DFT results

a single Cu adatom on Os(0001)
functional: r2SCAN+rVV10
shortest adatom–Os bond length at the saddle point of the hop with the lowest activation energy: 2.44 Å
Δz from the clean surface's topmost atom, at the saddle point of the hop with the lowest activation energy: 1.99 Å
Bader charge at the saddle point for the most favorable hop: 0.16 e
magnitude of the adatom's Hirshfeld spin moment at the transition state of the lowest-barrier hop: 0.00 Bohr magnetons